First-principles data

- gaseous Ni(allyl)2, name: bis(allyl)nickel: binary-encounter-Bethe (BEB) theory on Hartree-Fock orbitals with an ωB97M-V threshold (remark: not checked against measurements) Maxwellian electron-impact ionization rate coefficient at Te = 2 eV 7.8e-16 m³/s, Maxwellian electron-impact ionization rate coefficient at Te = 3 eV 4.7e-15 m³/s
- acetic-acid cleavage of the Si–N bond in Si(NHSiH₃)₂F–NHSiH₃ (Si3N4 cluster model) in aqueous solution, explicit solvation by 3 further H2O, 1 mol dm⁻³ etchant, by an associative mechanism: r2SCAN-D4/SMD//B3LYP-D4 (remark: this method missed its lab check; ωB97M-V's Si-N barriers are far below those from measured etch rates) Gibbs energy of activation at 25 °C taken as the largest increase from the reactants or any preceding minimum 50.8 kJ mol⁻¹, log10 of the Eyring rate constant per bond (s⁻¹) at 25 °C and 1 M etchant 3.9
- neutral Si–N hydrolysis of SiF₃-NHSi(NH₂)₃ (Si3N4 cluster model) in water, 3 additional explicit water molecules, pure water, associative mechanism: r2SCAN-D4/SMD//B3LYP-D4 (remark: this method missed its lab check) relative free energy of the product complex (PC) at 25 °C, with the sum of the isolated reactants set to zero -61.6 kJ mol⁻¹
- Pd diffusion along the coincidence interface of Cu(111) with N-terminated WC-type TaN(0001), matched at 4:3 surface cells, rotated by 30°, TaN strained by -0.6% and -0.6%: DFT-PBEsol (remark: the same calculation in r2SCAN missed its lab check; an idealized interface) diffusion activation energy along [-101], including any defect formation 1.69 eV, diffusion activation energy along [1-21], including any defect formation 1.69 eV, activation energy in the easiest direction minus the bulk value -0.51 eV, minimum Qgb plus segregation energy, relative to lattice diffusion -0.54 eV
- C replacing O, plus added H, near the interface of an amorphous Al₂O₃ layer on amorphous InGaZnO₄, 3.5 Å into the a-InGaZnO₄ from interface 2: DFT-HSE06 (remark: one site in one model; includes a wider rearrangement of the stack; an unsure charge correction; the passivant doesn't stay bonded at the defect; not checked against measurements) energy released on binding a free H atom, with the Fermi level at the valence-band maximum of amorphous InGaZnO₄ 4.87 eV, binding energy of H relative to a free H atom (positive if bound), Fermi level at midgap of amorphous InGaZnO₄ 3.56 eV, dissociation energy for release of a free H atom, EF = E_CBM of a-InGaZnO₄ 2.73 eV
- HF₂⁻ attack on a Si(OH)₃-OSiH₃ cluster representing SiO₂ with Si–O bond rupture in aqueous medium, explicit solvation by 4 further H2O, 1 mol dm⁻³ etchant, by an associative mechanism: ωB97M-V/SMD//B3LYP-D4 (remark: this method missed its lab check) free energy ΔG of the reaction intermediate referenced to infinitely separated reactants (adduct, 25 °C) 26.2 kJ mol⁻¹
- Nb₄N₃ (I4/mmm, No. 139), Cd impurity, chemical potentials bounded by the elemental phases or spontaneous vacancy formation, competing compounds not considered: optB86b-vdW on r2SCAN geometries (remark: not checked against measurements) Nb-rich equilibrium activation enthalpy of interstitial diffusion, with its most stable site as the zero of energy 6.50 eV, N-rich equilibrium activation enthalpy of interstitial diffusion, with its most stable site as the zero of energy 8.51 eV
- indium zinc oxide (amorphous, 1 In per 2 Zn), O atom (bonded to 2 In and 2 Zn at 1.95 to 2.29 Å), non-defective cell, melt-quench realization 6: r2SCAN with semicore states (remark: such values missed their lab check; a learned potential made the glass) ¹⁷O quadrupole coupling constant (C_Q) -1.75 MHz
- surface reaction SiH₃SiH(a) → SiH₃(a) + SiH(a) on ZrSi₂(021) terminated by Si (cell with c < a < b): optB88-vdW//rev-vdW-DF2 (remark: the same calculation in rev-vdW-DF2 missed its lab check; a bond is so stretched that an adsorbate may be little more than its pieces; the barrier may be far too high, as the path may not begin at the reactant's lowest pose; the path may not begin at the reactant's pose) ETS − EIS, with the adsorbed reactant as initial state 0.56 eV
- layered hexagonal (held flat) GaN with Zn on 8.33% of the cation sites and Hf on 8.33% of the cation sites, clamped to the wurtzite phase's (0001) plane at -2% biaxial strain, one quasi-random Ga40Zn4Hf4N48 cell: DFT-PBEsol (remark: not checked against measurements) energy relative to the wurtzite film 528.9 meV per formula unit
- gas-phase insertion Pt(MeCp)(CH3)3 + GeH2 → Pt(GeH2CH3)(MeCp)(CH3)2: PW6B95-D3(BJ)//ωB97X-D3(BJ) (remark: the same calculation in ωB97M-V missed its lab check on transition metals' reaction enthalpies) enthalpy of reaction at 298 K -262.4 kJ mol⁻¹
- luzonite Ga₃AlAs₄, Rh on the Al site (RhAl), alloy with an ordered atomic arrangement: DD-RSH-CAM dNN(Rh–As) at q = +2 2.36 Å, off-centre displacement of the Rh atom at charge +2 0.02 Å, dNN(Rh–As) at q = +1 2.37 Å, off-centre displacement of the Rh atom at charge +1 0.10 Å, dNN(Rh–As) at q = 0 2.37 Å, off-centre displacement of the Rh atom at charge 0 0.30 Å